{"formula": "Ta2RhNiCu2Al2", "sg": "P-4m2", "case": "on the lattice of Hf2RhNiCu2Al2", "xc": "HSE06 hybrid DFT", "calculated band gap [eV]": 0.00}
{"formula": "tetragonal BaAgSi3", "sg": "I4mm", "xc": "optB88-vdW", "volume [Å³ per atom]": 21.8}
{"formula": "Zn5HgO6", "sg": "C2/m", "xc": "r2SCAN meta-GGA", "volume [Å³ per atom]": 10.5}
{"formula": "tetragonal LaAuAgGe2", "sg": "I-4m2", "xc": "r2SCAN meta-GGA", "resistivity times mean free path, ρλ (along c) [10⁻¹⁶ Ω m²]": 18.27}
{"formula": "triclinic ordered NI0.75Br0.25Cl", "sg": "P-1", "xc": "HSE06+D3(BJ)", "energy of formation [eV per atom]": -0.25}
{"formula": "Ni5AuSn6", "sg": "R-3", "xc": "PET-OMat-S (machine-learned potential)", "shear modulus (Hill average) [GPa]": 34.65, "Young's modulus (Hill average) [GPa]": 93.75, "highest zone-centre vibration of the computed cell [cm⁻¹]": 244.9, "energy of mixing from AuSn and NiSn in the P63/mmc structure [meV/atom]": 10.25, "Poisson's ratio (Hill average)": 0.353, "longitudinal speed of sound in a polycrystal [km/s]": 4.105}
{"formula": "HfZrPt2Ga4", "sg": "Amm2", "case": "at 8 GPa", "xc": "r2SCAN meta-GGA", "lowest optical phonon at the zone centre (negative if imaginary) [cm⁻¹]": 83.91}
{"formula": "rhombohedral MoSTe", "sg": "R3m", "case": "+2% biaxial strain in (0001), no Poisson relaxation", "xc": "PET-OMAD-S+D3(BJ) (machine-learned potential)", "energy relative to the unstrained cell [meV/atom]": 12.80, "mean in-plane stress, positive in tension [GPa]": 5.116}